Computed values

HI/hydroxylated α-Al2O3(0001), bridging OH density 15.3 nm⁻², adsorbed as the whole molecule, 0.73 per square nanometre | rev-vdW-DF2//r²SCAN+rVV10 (remark: not checked against measurements; at best metastable, as a reacted form is lower in r2SCAN+rVV10) | Ead (negative values indicate attraction to the surface) -0.41 eV
a free-standing (101) film of 8 cation layers cut from polar orthorhombic (Pca21) ZrO2, polar axis c, with 1 × (O²⁻ added on the positive face and O²⁻ taken off on the negative face) per 37 Å² cell | LDA on r²SCAN+rVV10 geometries (remark: not checked against measurements; includes the effect of the field from its faces' net charge) | slab energy in excess of the bulk crystal divided by the total area of both surfaces 1.918 J/m2 | energy above the bulk monoclinic (P21/c) polymorph 595.0 meV per cation | ΔE per added surface charge pair vs. the bare slab (ΔE < 0 is favorable) -0.485 eV
fluorinated rutile-type SnO2(110) bearing 4.7 terminal and 4.7 bridging F per nm², following O-to-F exchange of 0.8 O/nm² (2 F per O), in-plane supercell area: 1.29 nm2 | r²SCAN+rVV10 (remark: a rebuilt layer, which a real surface needn't reach; from a provisional projection; sensitive to the slab's thickness) | average F–Sn ICOHP of added F bonded to 1 Sn -6.55 eV | mean ICOBI per F–Sn bond, added F with 1 Sn neighbors 0.68
amorphous SiOCN with 11 at.% H (Si40O40N18C10H14 model), reaction Si-N + NH3 → Si-NH2 + H-N of one molecule with one Si-N bond, cleavage of one typical 1.77 Å bond between the attacked Si (bonded to 1 O, 3 N) and N (bonded to 3 Si, at 119° and 122° to the cleaved bond) | r²SCAN+rVV10 (remark: the glass is a bond-switching model) | zero-point contribution to the precursor-state energy (referenced to the gas-phase molecule and pristine glass) 0.09 eV | ZPE correction to the reaction energy (from the gas-phase molecule and pristine glass) 0.12 eV
La3TiBi5 in P63/mcm, relaxed using the r2SCAN functional | HSE06 (remark: without dispersion, so weakly bound layers or chains may lie too far apart) | ρλ along the a axis at constant λ 57.5 ×10⁻¹⁶ Ω m² | ρ₀λ product along c (constant mean free path approximation) 19.7 ×10⁻¹⁶ Ω m² | resistivity-mean free path product ρλ in the constant-λ approximation (from the orientationally averaged conductivity) 35.1 ×10⁻¹⁶ Ω m²
pristine (100) facet of Cu, ordered monolayer of the phosphonic acid C11H25O3P (R-PO(OH)2 → RPO3H* + ½ H2, R = undecyl), surface density 3.94 molecules per nm², 1 in each cell | rev-vdW-DF2 (remark: this kind of calculation missed its lab check) | SAM thickness (uncoated surface's top atom to molecules' top atom, H atoms excluded) 13.0 angstrom
amorphous Ga-Zn oxide (Ga:Zn = 5:1), O atom (bonded to 1 Ga and 2 Zn; to 1 Ga and 3 Zn without the defect; 3.02 Å from the defect) at an O vacancy holding one H (charge +1; as H on metal; the missing O was bonded to 2 Ga and 2 Zn; nearest metals Ga at 1.9 Å, Zn at 2.0 Å, Zn at 2.3 Å, Ga at 2.4 Å and Ga at 3.2 Å) | LAK on r²SCAN geometries (remark: such values missed their lab check; a learned potential made the glass) | ¹⁷O quadrupolar coupling constant C_Q 4.23 MHz
[Ru(NH3)4(OH)(H2O)]+ in aqueous media, octahedral, S = 0 | B3LYP-D4/C-PCM with no outer waters | length of the O–H bond to the most positive H atom 0.970 angstrom | E_ZPE 505.5 kJ/mol | coordination number of Ru 6
bare W(110), reaction [I]* + Hf(NMe2)4 → NMe2* + [I]Hf(NMe2)3 (Hf(NMe2)4 = tetrakis(dimethylamido)hafnium) at a full inhibitor layer of iodoethane (bound by EtI → C2H4* + I* + ½ H2; 2.7 per nm²), 1.48 nm² cell, gas at 10 Pa | transition-state theory on rev-vdW-DF2//r²SCAN+rVV10 (remark: not checked against measurements; an unconfirmed saddle; the separated products may be too high; with estimated vibrations) | log10(r_net / s⁻¹) per site at 150 °C, competing reactions neglected -18.5 | log10(r_net / s⁻¹) per site at 250 °C, competing reactions neglected -16.2 | log10(r_net / s⁻¹) per site at 350 °C, competing reactions neglected -14.7
reaction AlClBr2(g) + e⁻ → AlClBr⁺(g) + Br⁻(g) + e⁻ | B2GP-PLYP-D3(BJ)//ωB97X-D3(BJ) (remark: not checked against measurements) | 0 K thermochemical threshold energy 8.60 eV
tetragonal (P4mm) PbTiO3(001) sandwiched between short-circuited Pt(001) electrodes, 16 cation planes thick, ending in TiO2 below and PbO above, fcc Pt strained to fit the film, abrupt single-domain model, polarized toward the top interface | r²SCAN+rVV10 (remark: not checked against measurements) | Pz(film center)/Pz(bulk) 101 %
gas-phase reaction SiMeCl3 + HF → SiMeFCl2 + HCl | CCSD(T)//PBE0-D3(BJ) | ΔH_rxn at 298 K -51.7 kJ/mol
amorphous In-Ga-Zn oxide (In:Ga:Zn = 1:3:2), O atom (bonded to 1 Ga and 2 Zn; 2.73 Å from the defect) at interstitial H (charge -1; as a hydroxyl; nearest metals Zn at 2.3 Å, Ga at 2.4 Å, Ga at 2.4 Å, In at 2.8 Å and In at 3.2 Å) | r2SCAN (remark: such values missed their lab check; a learned potential made the glass; metals trap two of the electrons, and in HSE06 such forms are almost never as stable as charge +1; includes a lasting rearrangement of the glass) | ¹⁷O quadrupolar coupling constant C_Q 4.42 MHz | electric field gradient asymmetry parameter 0.74
unsupported 8-cation-layer (110) slab cleaved from ferroelectric o-HfO2 (Pca21), c-axis polarization, 4 H2O added to each side of the slab, in-plane cell area 36 Å² | LDA on r²SCAN+rVV10 geometries (remark: the same calculation in r2SCAN+rVV10 missed its lab check) | surface energy σ (mean of both faces, relative to the crystal and free H2O at 0 K) -1.20 J/m2 | binding energy per adsorbed H2O relative to the pristine film (negative for favorable binding) -1.747 eV
methylated amorphous SiO2 (a model of SiOCH), with 2.8 Si-CH3 and 1.4 OH per nm², reaction O-H* + SiH4 → O-SiH3* + H2, 1.45 nm² cell | r²SCAN+rVV10 (remark: not checked against measurements; one patch of a glass that a learned potential made; the slab may have a lower form) | energy of the adsorbed products relative to the separated reactants -1.00 eV | overall energy change of reaction from isolated reactants to isolated products -0.96 eV | desorption energy E_des of the gas-phase product 0.04 eV
Pca2₁ ZrO2 with 18.8% Tm on cation sites, compensated by vacancies on 4.69% of O sites, zero external stress, one Zr26Tm6O61 SQS supercell, one domain, index 1 for the long axis and 3 for the polar axis, pointing along P relative to fluorite | PBEsol (remark: not checked against measurements; the polar phase is strongly distorted) | piezoelectric charge coefficient (d31) 4.1 pm/V | piezoelectric charge coefficient (d32) -3.5 pm/V | piezoelectric charge coefficient (d15) 4.0 pm/V | piezoelectric charge coefficient (d24) 9.8 pm/V
aqueous H2O + SiF3(OB(OH)2) reaction that gives B(OH)3 + SiF3(OH), 1 M undissociated species in pure water, implicit solvent only | PBE0-D3(BJ)/SMD//B3LYP-D4 (remark: checked against only a few measurements) | Gibbs free energy of reaction at 25 °C -15.4 kJ/mol
pristine molybdenum (110) substrate, C atom (bonded to 3 H and S) of intact adsorbed MeSO3H, surface coverage 0.89 nm⁻² | r²SCAN on r²SCAN+rVV10 geometries (remark: at best metastable, as a reacted form is lower) | C Bader charge (ground state) -0.18 e
TiN(001)/m-HfO2(010)/TiN(001) stack, O atom (bonded to 3 Hf at 2.08 to 2.23 Å; 2.3 Å from the defect's centre; 3.6 Å into the monoclinic HfO2(010) from the electrode's outer plane) at H on O's site (1.8 Å into the monoclinic HfO2(010) from the electrode's outer plane) in a stack | r2SCAN (remark: one small model of the interface; the stack has a lower, rebuilt form) | O Bader charge (ground state) -1.34 e | electron gain on the core-hole atom in bands within about 1 eV of the Fermi level 0.00
splitting of chemisorbed SiCHCH2 into adsorbed CH2CH and a silicon adatom on Al-terminated θ-CuAl2(001) | harmonic transition-state theory on rev-vdW-DF2 (remark: this method missed its lab check on barriers; the surface itself rearranges) | log10 of the forward rate constant in s⁻¹ at 200 °C 7.4 | log10 of the forward rate constant in s⁻¹ at 300 °C 8.4 | log10 of the forward rate constant in s⁻¹ at 400 °C 9.2 | log10 of the reverse reaction rate per site in s⁻¹ at unit coverages and 300 °C 0.8
m-Hf0.5Zr0.5O2 (111) slab in vacuum (P21/c, 5 cation layers), ordered in alternate Hf and Zr planes, 2×1 simulation cell, zero adsorbate coverage | r²SCAN+rVV10 (remark: not checked against measurements; the k-mesh can miss a band edge) | electron affinity from the bulk CBM, averaged over both surfaces 3.00 eV
reaction CH3N* → CH3* + N* on Si-terminated ZrSi2(021) (axes c < a < b) | r²SCAN+rVV10//rev-vdW-DF2 (remark: the same calculation in rev-vdW-DF2 missed its lab check) | activation barrier relative to the adsorbed reactant 2.21 eV
t-Hf0.5Zr0.5O2:Zn (P42/nmc) with 6.25% Zn on the cation sublattice and 3.12% charge-compensating V_O on the O sublattice, 0 GPa, Hf15Zr15Zn2O62 quasirandom supercell, single configuration | HSE06 on r²SCAN+rVV10 geometries (remark: the same calculation in r2SCAN+rVV10 missed its lab check) | energy relative to the polar o-phase (Pca2_1) 7.6 meV per formula unit
[Mg(NO3)(H2O)5]+ in aqueous media, octahedral, singlet, ligand bound by 1 O; ligand, in any protonation state: nitrate | ωB97M-V/SMD//B3LYP-D4 with no outer waters | E_HOMO -10.523 eV | LUMO energy (may be a diffuse state) 0.439 eV | continuum-model energy of solvation -408.6 kJ/mol | dipole moment about the center of mass 21.63 D